Simulation summary

Task: estimate the r2SCAN+rVV10 result for CuSbAsTe (space group R-3m, No. 166).
Answer: interband ε<sub>2</sub> at 3 eV 10 and interband ε<sub>2</sub> at 5 eV 9.4

Task: estimate the r2SCAN meta-GGA result for Y<sub>2</sub>Ag<sub>2</sub>Sn (space group P4/mbm, No. 127).
Answer: optical reflectivity R at 450 nm 54 %, optical reflectivity R at 550 nm 54 %, optical reflectivity R at 633 nm 53 % and optical reflectivity R at 650 nm 52 %

Task: estimate the r2SCAN meta-GGA result for Mg<sub>2</sub>ZnGa<sub>8</sub> (space group P4/mmm, No. 123).
Answer: formation enthalpy 0.00 eV/atom

Q: What does r2SCAN meta-GGA give for Mg<sub>2</sub>Pd<sub>6</sub>BP (space group P-1, No. 2)?
A: The interband ε<sub>2</sub> at 3 eV is 12 and the interband ε<sub>2</sub> at 5 eV is 5.6.

Task: estimate the r2SCAN+rVV10 result for CsRbTe<sub>5</sub> (space group Cm, No. 8).
Answer: density-of-states mass of conduction electrons 1.4 m0, effective density of states in the conduction band at room temperature 4.1e+19 cm⁻³, CB1–CB2 separation 0.53 eV, effective mass of holes 0.39 m0, hole DOS mass m<sub>dh</sub> 0.44 m0 and valence band effective density of states N<sub>v</sub> at room temperature 7.3e+18 cm⁻³

Q: What does r2SCAN meta-GGA give for Y<sub>6</sub>Ni<sub>2</sub>Sb (space group Immm, No. 71)?
A: The V/N is 25.9 Å^3/atom.

Task: estimate the r2SCAN+rVV10 result for CmHAt<sub>2</sub> (space group P6<sub>3</sub>/mmc, No. 194).
Answer: conduction-band effective mass parallel to the ab plane 42 m0 and conduction-band effective mass along c 46 m0

Task: estimate the r2SCAN meta-GGA result for Ba<sub>3</sub>Lu<sub>2</sub>O<sub>6</sub> (space group I4/mmm, No. 139).
Answer: n(Ba 5p) per atom summed over filled states 5.9, normalized first moment of the occupied Ba 5p projected density of states about the VBM -11.12 eV, n(Lu 5d) per atom summed over filled states 1.5, normalized first moment of the occupied Lu 5d projected density of states about the VBM -2.06 eV, n(Lu 4f) per atom summed over filled states 14 and normalized first moment of the occupied Lu 4f projected density of states about the VBM -1.61 eV

Q: What does r2SCAN+rVV10 give for C<sub>14</sub>H<sub>32</sub>N<sub>6</sub> (space group P-1, No. 2)?
A: The conduction-band effective mass at 10° to the b direction is 0.89 m0, the conduction-band effective mass 9° off the bc-plane normal is 2.2 m0 and the m<sub>e</sub>* at 6° from the ab-plane normal is 4.3 m0.

Q: What does r2SCAN+rVV10 give for C<sub>18</sub>H<sub>28</sub>N<sub>4</sub>O<sub>8</sub> (space group P-1, No. 2)?
A: The V/N is 8.8 Å^3/atom.

Q: What does r2SCAN+rVV10 give for Sr<sub>2</sub>ZnAs<sub>2</sub> (space group P-6m2, No. 187)?
A: The calculated band gap E<sub>g</sub> is 0.00 eV.

Q: What does r2SCAN meta-GGA give for HfCrZn<sub>4</sub> (space group F-43m, No. 216)?
A: The volume-normalised absorption cross-section of a small spherical particle in water over 400–700 nm is 11 μm²/μm³ and the volume-normalised absorption cross-section of a small spherical particle in water over 700–1350 nm is 3.6 μm²/μm³.